DFT results

r2SCAN meta-GGA gives Ba2Pt4Zn3Sn in P-4m2, no. 115 a mean net atomic charge of Ba from Bader analysis of 1.32 e, a mean net atomic charge of Pt from Bader analysis of -1.08 e, a mean net atomic charge of Zn from Bader analysis of 0.37 e and a mean net atomic charge of Sn from Bader analysis of 0.57 e. r²SCAN+rVV10 predicts that K2Rh2NpSe6 in C2/m has a mean net atomic charge of K from Bader analysis of 0.80 e, a mean net atomic charge of Rh from Bader analysis of 0.35 e, a mean net atomic charge of Np from Bader analysis of 1.83 e and a mean net atomic charge of Se from Bader analysis of -0.69 e. r2SCAN meta-GGA gives InGaTeO6 in P-31c a mean net atomic charge of In from Bader analysis of 2.08 e, a mean net atomic charge of Ga from Bader analysis of 2.03 e, a mean net atomic charge of Te from Bader analysis of 3.46 e and a mean net atomic charge of O from Bader analysis of -1.26 e. r²SCAN+rVV10 predicts that LaYPSe in R3m, no. 160 has a mean net atomic charge of La from Bader analysis of 1.59 e, a mean net atomic charge of Y from Bader analysis of 1.81 e, a mean net atomic charge of P from Bader analysis of -1.94 e and a mean net atomic charge of Se from Bader analysis of -1.46 e. r²SCAN+rVV10 gives CsReCl6 in C2/c, no. 15 a mean net atomic charge of Cs from Bader analysis of 0.88 e, a mean net atomic charge of Re from Bader analysis of 1.99 e and a mean net atomic charge of Cl from Bader analysis of -0.48 e. r2SCAN meta-GGA predicts that MgTi4Ir5 in P4/mmm, no. 123 has a mean net atomic charge of Mg from Bader analysis of 1.61 e, a mean net atomic charge of Ti from Bader analysis of 1.57 e and a mean net atomic charge of Ir from Bader analysis of -1.58 e. r2SCAN meta-GGA predicts that Gd3Zn11 in Immm has a mean net atomic charge of Gd from Bader analysis of 1.46 e and a mean net atomic charge of Zn from Bader analysis of -0.40 e. r²SCAN+U+rVV10 gives C10H24CoN2O16S2 in P-1, no. 2 a mean net atomic charge of N from Bader analysis of -1.39 e, a mean net atomic charge of H from Bader analysis of 0.50 e, a mean net atomic charge of Co from Bader analysis of 1.49 e, a mean net atomic charge of C from Bader analysis of 0.33 e, a mean net atomic charge of O from Bader analysis of -1.31 e and a mean net atomic charge of S from Bader analysis of 3.43 e. r²SCAN+rVV10 gives C6H6BIO2 in P-1, no. 2 a mean net atomic charge of C from Bader analysis of -0.17 e, a mean net atomic charge of H from Bader analysis of 0.26 e, a mean net atomic charge of B from Bader analysis of 2.30 e, a mean net atomic charge of O from Bader analysis of -1.45 e and a mean net atomic charge of I from Bader analysis of 0.07 e. r2SCAN meta-GGA predicts that HfTi3Mn8 in P3m1, no. 156 has a mean net atomic charge of Hf from Bader analysis of 1.18 e, a mean net atomic charge of Ti from Bader analysis of 1.17 e and a mean net atomic charge of Mn from Bader analysis of -0.59 e. r2SCAN meta-GGA gives YMgCu2Ge2 in P-3m1 a mean net atomic charge of Y from Bader analysis of 1.68 e, a mean net atomic charge of Mg from Bader analysis of 1.62 e, a mean net atomic charge of Cu from Bader analysis of -0.51 e and a mean net atomic charge of Ge from Bader analysis of -1.14 e. r²SCAN+U predicts that CaNi7O12 in Im-3, no. 204 has a mean net atomic charge of Ca from Bader analysis of 1.62 e, a mean net atomic charge of Ni from Bader analysis of 1.49 e and a mean net atomic charge of O from Bader analysis of -1.01 e.